PBEsol predicts that HgFeAl4Se8 (mercury iron aluminum selenide) in F-43m, No. 216 (cell parameters taken from HgFeAl4S8) has a nearest-neighbor distance averaged over all atoms of 2.370 Å and a mean bond length between the Se site and its 4 nearest neighbours of 2.416 Å.